DFT results

compound; symmetry; case; theory; remark; cell volume per atom [Å^3/atom]
MoRu; P-6m2; -; optPBE-vdW; -; 14.9
Mo2 Rh3 Ru1 Si2; I4mm, no. 107; -1.6% uniaxial strain along [110]; MACE-MPA-0 (machine-learned potential); -; 13.6
Na2BiOF5; I4mm; -; HSE06; -; 18.1
Ag1 Pd2 Zn1; Fm-3m, no. 225; at 16 GPa; PBEsol; -; 13.6
Cs2 Li2 O4 Th1; C2/m, no. 12; -; MACE-MPA-0 (machine-learned potential); -; 18.0
Bi1 P1 Se3; R3m, no. 160; at 3 GPa; rVV10; -; 24.2
Ag1 C1 N1 O1; Cmcm, no. 63; +1% biaxial strain in the (100) plane; MACE-MPA-0+D3(BJ) (machine-learned potential); doubtful: it relaxed to a cell whose proportions differ from the given one's by over 8%; 15.6
As3 Ga3 In1 Sb1; P3m1, no. 156; -; r2SCAN+SOC; -; 25.7